Simulation summary

rubidium gadolinium tungsten oxide (RbGdW₂O₈) (C2/c, monoclinic)
functional: r²SCAN+U
rigidity modulus: 46 GPa
Young's modulus: 121 GPa

lithium lanthanum antimonide (LiLaSb) (P6₃/mmc, hexagonal)
functional: r²SCAN+rVV10
rigidity modulus: 29 GPa
Young's modulus: 74 GPa

NiS2O6F2 (P-3)
functional: r²SCAN+U
rigidity modulus: 16 GPa
Young's modulus: 35 GPa

hafnium zirconium nitride (Hf₅ZrN₆) (C2/m, monoclinic)
functional: DFT-PBEsol
rigidity modulus: 167 GPa
Young's modulus: 418 GPa